Computed values

a (111) superlattice of perovskite BaTiO3 and CaTiO3, 1 and 1 cation planes in turn, stress-free, space group R3, pseudocubic axes a ≤ b ≤ c; LDA (remark: not checked against measurements); average polar displacement of Ti along a 0.091 Å; average b-axis polar displacement of titanium atoms 0.091 Å; average polar shift of Ti in the c direction 0.091 Å
Ba-site co-substituted BaTiO3 perovskite (1 La + 1 Li, 8-f.u. cell), zero-stress geometry in P4mm, lowest-energy atomic arrangement found, axes chosen so that a_pc ≤ b_pc ≤ c_pc; LDA (remark: not checked against measurements; includes local shifts around the defects); average polar displacement of Ti along a 0.000 Å; average b-axis polar displacement of titanium atoms 0.000 Å; average polar shift of Ti in the c direction 0.136 Å
perovskite CaTiO3 with 2 substitutional Bi_Ca and 1 V_Ca in 8 formula units, unstressed, most stable arrangement identified, Pm space group, pseudo-cubic notation with a ≤ b ≤ c; LDA (remark: not checked against measurements; the perovskite cell's tilts and polarity may come from its cation order; includes local shifts around the defects); average polar displacement of Ti along a 0.000 Å; average b-axis polar displacement of titanium atoms 0.008 Å; average polar shift of Ti in the c direction 0.062 Å
rutile TiO2 with 1 Zn for Ti and 2 interstitial H in 16 formula units, lowest arrangement found, stress-free, space group P1, the ideal rutile cell's axes a ≤ b; PBEsol (remark: not checked against measurements; the rutile cell can't hold a distortion that may lower it; functionals disagree on whether it's polar; undoped rutile TiO2 comes out much too soft; includes local shifts around the defects); average polar displacement of Ti along a 0.000 Å; average b-axis polar displacement of titanium atoms 0.001 Å; average polar shift of Ti in the c direction 0.009 Å
(001) superlattice composed of the perovskites BaTiO3 and BaSnO3, 1 and 1 cation planes in turn, stress-free, space group Amm2, pseudocubic axes a ≤ b; LDA (remark: not checked against measurements); average polar displacement of Ti along a 0.121 Å; average b-axis polar displacement of titanium atoms 0.121 Å; average polar shift of Ti in the c direction 0.000 Å; formal-charge ionic polarization 13.1 μC cm⁻²
perovskite CaTiO3 with 1 In for Ti and 1 interstitial H in 8 formula units, lowest arrangement found, stress-free, space group P1, pseudocubic axes a ≤ b ≤ c; r2SCAN+rVV10 (remark: not checked against measurements; includes local shifts around the defects); average polar displacement of Ti along a 0.013 Å; average b-axis polar displacement of titanium atoms 0.005 Å; average polar shift of Ti in the c direction 0.095 Å